| Compound | Theory | Result |
|---|---|---|
| sulfur replacing germanium at site 3 (surrounded by 1 Ti and 3 Ge) in atomic plane 1 of sample 3 of an amorphous Ti0.50Ge0.50 contact on germanium | PET-MAD (a learned potential, unrelaxed) | segregation energy ΔE_seg vs. bulk -1.55 eV |
| Σ13(510) W GB (variant 2) with F_i in cavity 1 | PET-MAD (a learned potential) | E_seg per defect -4.78 eV; volume expansion per unit boundary area 0.466 Å |
| Si⁰–Si²⁺–O migration pathway for lithium at the interface between (001) silicon and SiO2 (strain +6.0%, charge state +1, model A, entry 20: Si–Si = 2.36 Å, Si–O–Si = 139°) | HSE06 (CP2K, on relaxed structures) | reaction energy of the hop -0.845 eV; migration barrier Em 0.0853 eV |
| S-doped Ru (11-22) GB (interstitial site 1) | r2SCAN (our DFT code, on a learned potential's structure) | specific resistance 0.636 fΩ m² |